CaFeAs2 in P-1 | r²SCAN | site magnetic moment (max.) 2.92 μ_B | J_s 0.00 T | magnitude of the spin polarization at the Fermi level 0.0 % | energy gain of the FM state over the most stable alternative spin configuration -221 meV per magnetic atom
RbEuF3 in Pnma | PBE | site magnetic moment (max.) 6.68 μ_B | J_s 0.77 T | magnitude of the spin polarization at the Fermi level 91 % | energy gain of the FM state over the most stable alternative spin configuration 1 meV per magnetic atom